First-principles data

formula  symmetry  case  method  work function [eV]
YRhGa  Pnma  (001) surface, ending in Ga over Rh  r2SCAN  4.14
Ba₂PdGa₁₀  I4/mmm, no. 139  (1 0 1) face, outermost layer Ba, subsurface Ga and Ga  r2SCAN  3.04
Mg₂PtZn₃  R-3m, no. 166  (10-11) face, outermost layer half a layer of Mg, subsurface Zn  r2SCAN  4.11
Ta4MoC4  I4/m  (110) surface, ending in Mo over TaC  r2SCAN  3.34
ScRuPdGa  F-43m, no. 216  (1 0 0) face, outermost layer ScGa, subsurface RuPd  r2SCAN  3.29
Ba₃Mg₇In₄  C2/m, no. 12  (0 0 1) face, outermost layer half a layer of Mg, subsurface Mg and Mg  r2SCAN  3.24
Li₂₃Sr₆  Fm-3m, no. 225  (1 0 0) face, outermost layer Li₃Sr₄, subsurface 4 Li  r2SCAN  2.66
GdCoSi₃  I4mm, no. 107  (0 0 1) face, outermost layer Co, subsurface 2 Si  r2SCAN  4.34
LaFe₂Si₂  I4/mmm, no. 139  (0 0 1) face, outermost layer Si, subsurface 2 Fe  r2SCAN  5.01
CuTiSn2S5  Cmc21  (010) surface, ending in S over S and Cu  r²SCAN+rVV10  4.55
TiPdGe  P-62m, no. 189  (0001) face, outermost layer Pd₃Ge₂, subsurface Ti₃Ge  r2SCAN  4.85
Nb₅MoSn₂  P-4m2, no. 115  (1 0 0) face, outermost layer half a layer of Nb, subsurface Nb₂Sn  r2SCAN  3.86
PrRe₄Si₂  Cmmm, no. 65  (1 1 0) face, outermost layer Si, subsurface Re  r2SCAN  4.97
Cr₃Co  Pm-3n, no. 223  (1 1 1) face, outermost layer Co, subsurface 3 Cr  r2SCAN  4.16
Ho₂CoIn₈  P4/mmm, no. 123  (0 0 1) face, outermost layer HoIn, subsurface 2 In  r2SCAN  3.73
TiFeSi  Amm2, no. 38  (1 0 2) face, outermost layer FeSi, subsurface Ti  r2SCAN  4.49
YCu₄In  F-43m, no. 216  (1 1 1) face, outermost layer 3 Cu, subsurface Y  r2SCAN  4.92
Ni₅InP  P4/mmm, no. 123  (0 0 1) face, outermost layer NiIn, subsurface 2 Ni  r2SCAN  4.40
ditantalum silicide  Pnma, no. 62  (0 0 1) face, outermost layer Ta, subsurface Si  r2SCAN  4.43
YCo5  P6/mmm  (10-11) surface, ending in half a plane of Co over Co and Co  r2SCAN  4.18
CaNi₄Sn₂  I4/mcm, no. 140  (1 1 0) face, outermost layer half a layer of Ca, subsurface Sn  r2SCAN  2.85
Ba4Al3Ge5  P-6m2  (10-10) surface, ending in half a plane of Ba over AlGe3  r2SCAN  2.40
Sc₃Mg₂  P4/mmm, no. 123  (1 0 1) face, outermost layer ScMg, subsurface ScMg and 2 Sc  r2SCAN  3.34
mu-Ta₆Fe₇  -  (01-12) face, outermost layer half a layer of Fe, subsurface Ta, Fe and Ta₂Fe₂  r2SCAN  4.23